compound & system & functional & remark & result \\
\hline
SiN(CH$_{3}$)$_{2}$* → N(CH$_{3}$)$_{2}$* + Si* on the Co/Si-terminated CoSi$_{2}$(110) surface & - & optB88-vdW//rev-vdW-DF2 & not checked against measurements & Δ$_{r}$E for separately adsorbed species -0.02 eV \\
bare AlN(10-10) & reaction TiCl4 → TiCl3* + Cl* (dissociative adsorption), 0.93 nm² cell & RPBE//r2SCAN+rVV10 & not checked against measurements; other bonds change too & product energy referenced to the separated reactants -2.54 eV \\
reaction of adsorbed NH$_{2}$ with adsorbed oxygen to form adsorbed NH and adsorbed OH on Si/Ti-terminated C54-TiSi$_{2}$(131), with cell axes ordered a < b < c & - & optB88-vdW//rev-vdW-DF2 & not checked against measurements & Δ$_{r}$E for separately adsorbed species 0.24 eV \\
Ge(111), with one H on each top Ge atom & etch step (*Ge)SiHF2 → *GeH + SiF2(g) (SiF2 leaving), 1.25 nm² cell & r2SCAN+rVV10 & this method missed its lab check on desorption & net energy change of the reaction ending in isolated products 1.98 eV \\